{"compound": "Y3GaAlN5", "space_group": "R3m", "system": "in the unit cell of In3GaAlN5", "method": "GGA-PBEsol", "lowest zone-center optical phonon frequency (negative if imaginary) [cm^-1]": -51.21}
{"compound": "ZnZrF6", "space_group": "R-3", "system": "+0.8% uniaxial strain along [0001]", "method": "GGA-PBEsol", "lowest zone-center optical phonon frequency (negative if imaginary) [cm^-1]": 21.89, "average ε∞": 2.232, "directionally averaged long-wavelength refractive index": 1.494, "ne − no": 0.004}
{"compound": "HgZn7S6Se2", "space_group": "P3m1", "method": "r²SCAN", "lowest zone-center optical phonon frequency (negative if imaginary) [cm^-1]": 22.35, "direction-averaged lattice contribution to the thermal conductivity at 300 K [W/m·K]": 4.222, "in-plane (⊥ c) lattice thermal conductivity at 300 K [W/m·K]": 5.455, "mean phonon thermal conductivity κph at 300 K, excluding phonon-isotope scattering [W/m·K]": 4.401}
{"compound": "YInO3", "space_group": "Pna21", "method": "GGA-PBEsol", "lowest zone-center optical phonon frequency (negative if imaginary) [cm^-1]": 84.06, "average ε∞": 4.688, "directionally averaged long-wavelength refractive index": 2.165}
{"compound": "In3BiTe4", "space_group": "I4/mmm", "method": "r²SCAN", "lowest zone-center optical phonon frequency (negative if imaginary) [cm^-1]": 35.28}
{"compound": "Ti3Pb", "space_group": "Cmcm", "method": "GGA-PBEsol", "lowest zone-center optical phonon frequency (negative if imaginary) [cm^-1]": 57.22}
{"compound": "Nb2TiSiC4", "space_group": "P3m1", "system": "[1-100]–[0001] shear strain: +1.5%", "method": "GGA-PBEsol", "lowest zone-center optical phonon frequency (negative if imaginary) [cm^-1]": 84.08}
{"compound": "wurtzite InSb", "space_group": "P63mc", "method": "SevenNet-0 (machine-learned potential)", "lowest zone-center optical phonon frequency (negative if imaginary) [cm^-1]": 37.41}
{"compound": "InGaAl2Sb4", "space_group": "I-4", "method": "PET-MAD-S 1.6 (machine-learned potential)", "lowest zone-center optical phonon frequency (negative if imaginary) [cm^-1]": 50.62, "direction-averaged lattice contribution to the thermal conductivity at 300 K [W/m·K]": 16.87, "in-plane (⊥ c) lattice thermal conductivity at 300 K [W/m·K]": 17.53, "lattice contribution to the c-axis thermal conductivity at 300 K [W/m·K]": 15.54, "mean phonon thermal conductivity κph at 300 K, excluding phonon-isotope scattering [W/m·K]": 17.00}
{"compound": "CsRbLi2Zn2O4", "space_group": "C222", "system": "ε_[001] = +1%, uniaxial", "method": "GGA-PBEsol", "lowest zone-center optical phonon frequency (negative if imaginary) [cm^-1]": 44.03, "average ε∞": 3.778, "directionally averaged long-wavelength refractive index": 1.944}
{"compound": "Nb5Cr", "space_group": "Cmmm", "system": "-3.6% biaxial strain in the (010) plane, other dimensions held", "method": "r²SCAN", "lowest zone-center optical phonon frequency (negative if imaginary) [cm^-1]": 129.1}
{"compound": "GaAlB2N4", "space_group": "Pm", "method": "SevenNet-0 (machine-learned potential)", "lowest zone-center optical phonon frequency (negative if imaginary) [cm^-1]": 189.2}